Calculations on a free-standing wurtzite (P6_3mc) ZnO(0001) slab with 6 cation layers (OH⁻/H⁺ adsorbed on the positive/negative polar surface, 3 of each per 2×2 supercell of area 36 Å²) with r2SCAN+rVV10 (remark: not checked against measurements) yield a mean cation–O bond length for 4-coordinate O on the positively polarized surface of 2.01 Å, an average Bader charge of O_4c on the P+ surface of -1.21 e, an average cation–OH bond length for 3-fold coordinated OH on the positive polar surface of 2.16 Å and a mean Bader charge on OH bonded to 3 cations at the positive polar face of -0.68 e.